Calculated properties

Formula, Space group, System, Theory, Remark, Result
ZrRhAl5, "P4/mmm, tetragonal", -, rSCAN, -, density of states N(E) averaged over approximately E_F ± 0.2 eV 0.294 states/eV per atom
MnRu2PtNi4, P4/mmm, -, vdW-DF-cx, -, density of states N(E) averaged over approximately E_F ± 0.2 eV 1.481 states/eV per atom; near-E_F spin polarization 14.30 %; max. atomic spin moment m_s 2.493 μ_B
niobium hemicarbide, "P-3m1, trigonal", +0.75% isotropic strain within the (10-10) plane, TM, -, "density of states N(E) averaged over approximately E_F ± 0.2 eV 0.402 states/eV per atom; average Fermi velocity 3.195 10⁵ m/s; energy relative to the unstrained structure 1.634 meV per atom; average in-plane normal stress (+ tensile, − compressive) 2.582 GPa"
RuIrCo4, "C2/m, monoclinic", -, DFT-PBEsol, -, density of states N(E) averaged over approximately E_F ± 0.2 eV 1.443 states/eV per atom; near-E_F spin polarization -43.58 %; max. atomic spin moment m_s 1.871 μ_B
Hf3Ni3Ge2Si, "P-62m, hexagonal", -, DFT-PBEsol, -, density of states N(E) averaged over approximately E_F ± 0.2 eV 0.496 states/eV per atom
Cu8Ga, "I4/mmm, tetragonal", -, HSEsol, -, density of states N(E) averaged over approximately E_F ± 0.2 eV 0.240 states/eV per atom
IrNi3Ge2Si2, "Pm, monoclinic", +1.2% axial strain in the [001] direction, DFT-r2SCAN, -, density of states N(E) averaged over approximately E_F ± 0.2 eV 0.269 states/eV per atom; energy relative to the unstrained structure 1.026 meV per atom; applied uniaxial stress (σ > 0 for tension) 2.020 GPa
Nb3Mn2Ag, "P4/mmm, tetragonal", -, DFT-r2SCAN, -, density of states N(E) averaged over approximately E_F ± 0.2 eV 0.631 states/eV per atom; G_VRH 74.56 GPa; VRH-averaged elastic modulus E 196.8 GPa; elastic modulus C11 331.5 GPa; elastic modulus C12 117.0 GPa; elastic modulus C13 126.5 GPa
PbCdSTe, I-4m2, -, DFT-r2SCAN, -, density of states N(E) averaged over approximately E_F ± 0.2 eV 0.052 states/eV per atom
HgZnSeTe, "Pmn21, orthorhombic", -, MS-B86bl, -, density of states N(E) averaged over approximately E_F ± 0.2 eV 0.021 states/eV per atom
In3Te4, R-3m, -1.5% uniaxial strain along [0001], vdW-DF, -, density of states N(E) averaged over approximately E_F ± 0.2 eV 0.210 states/eV per atom
CsCl-type CoGa, -, +1.5% biaxial (111) strain at constant perpendicular cell length, DFT-HSE06, -, "density of states N(E) averaged over approximately E_F ± 0.2 eV 0.280 states/eV per atom; average Fermi velocity 3.560 10⁵ m/s; energy relative to the unstrained structure 7.225 meV per atom; average in-plane normal stress (+ tensile, − compressive) 6.501 GPa"
Nb2Re7, "P-3m1, trigonal", -, rSCAN, -, density of states N(E) averaged over approximately E_F ± 0.2 eV 0.775 states/eV per atom
CaPt2Au4, I4/mmm, -1.2% uniaxial strain along [110], DFT-r2SCAN, -, density of states N(E) averaged over approximately E_F ± 0.2 eV 0.374 states/eV per atom; energy relative to the unstrained structure 1.258 meV per atom; applied uniaxial stress (σ > 0 for tension) -1.995 GPa
YCuAl4Ge2, R-3m, -, r2SCAN+SOC, -, density of states N(E) averaged over approximately E_F ± 0.2 eV 0.156 states/eV per atom
LaCuAl4Ge2, R-3m, -, DFT-PBEsol, -, density of states N(E) averaged over approximately E_F ± 0.2 eV 0.199 states/eV per atom; G_VRH 54.02 GPa; VRH-averaged elastic modulus E 133.9 GPa; elastic modulus C11 163.1 GPa; elastic modulus C12 47.69 GPa; elastic modulus C13 48.17 GPa
Fe2Mn3Pd4, "C2/m, monoclinic", -, DFT-PBEsol, not the ground state, density of states N(E) averaged over approximately E_F ± 0.2 eV 0.958 states/eV per atom; near-E_F spin polarization -58.73 %; max. atomic spin moment m_s 3.657 μ_B
cubic BaFeO3, Pm-3m, +2.4% uniaxial strain along [111], SCAN, -, density of states N(E) averaged over approximately E_F ± 0.2 eV 0.136 states/eV per atom; near-E_F spin polarization 67.34 %; max. atomic spin moment m_s 3.466 μ_B
Hf2CSe MAX phase, -, +1.6% isotropic strain within the (0001) plane, DFT-HSE06, -, density of states N(E) averaged over approximately E_F ± 0.2 eV 0.133 states/eV per atom
Fe3Au2, "P4/mmm, tetragonal", -, DFT (LDA), -, density of states N(E) averaged over approximately E_F ± 0.2 eV 1.034 states/eV per atom; near-E_F spin polarization -59.92 %; max. atomic spin moment m_s 2.828 μ_B
HoIr3Cu2, P6/mmm, on the lattice of HoCo3Cu2, DFT-PBEsol, doubtful, density of states N(E) averaged over approximately E_F ± 0.2 eV 1.646 states/eV per atom
NbMoCo4, "F-43m, cubic", using the MnNbCo4 cell parameters, DFT-r2SCAN, -, density of states N(E) averaged over approximately E_F ± 0.2 eV 1.786 states/eV per atom
HfNbLiCuSn4, "Pmm2, orthorhombic", -, AM05, -, density of states N(E) averaged over approximately E_F ± 0.2 eV 0.253 states/eV per atom
Sr2Pd3Ag4, "Fmmm, orthorhombic", -, DFT-r2SCAN, -, density of states N(E) averaged over approximately E_F ± 0.2 eV 0.293 states/eV per atom
TaMoNiAl, "F-43m, cubic", -, DFT-PBEsol, -, density of states N(E) averaged over approximately E_F ± 0.2 eV 0.499 states/eV per atom; average Fermi velocity 2.407 10⁵ m/s; G_VRH 71.85 GPa; VRH-averaged elastic modulus E 192.4 GPa; elastic modulus C11 289.8 GPa; elastic modulus C12 153.9 GPa
Ag5Al2, "I4/mmm, tetragonal", pressurized to 5 GPa, optB88-vdW, -, density of states N(E) averaged over approximately E_F ± 0.2 eV 0.229 states/eV per atom
Mn2CoPd, "P4/mmm, tetragonal", -, DFT (LDA), -, density of states N(E) averaged over approximately E_F ± 0.2 eV 0.719 states/eV per atom; near-E_F spin polarization 49.73 %; max. atomic spin moment m_s 3.221 μ_B
Nb3TiGe2Sn2, "P3m1, trigonal", -, r2SCAN+SOC, -, density of states N(E) averaged over approximately E_F ± 0.2 eV 0.471 states/eV per atom
Au4B, R-3m, -0.8% biaxial strain in the (0001) plane, DFT-PBEsol, -, "density of states N(E) averaged over approximately E_F ± 0.2 eV 0.340 states/eV per atom; energy relative to the unstrained structure 1.054 meV per atom; average in-plane normal stress (+ tensile, − compressive) -1.255 GPa"
AlB4NP4, "R3m, rhombohedral", pressurized to 20 GPa, DFT-PBEsol, -, density of states N(E) averaged over approximately E_F ± 0.2 eV 0.257 states/eV per atom
PdAl2, Fm-3m, -, DFT-PBEsol, -, density of states N(E) averaged over approximately E_F ± 0.2 eV 0.385 states/eV per atom; average Fermi velocity 10.59 10⁵ m/s
Pt2Sn, "P63/mmc, hexagonal", -, HLE17, -, density of states N(E) averaged over approximately E_F ± 0.2 eV 0.412 states/eV per atom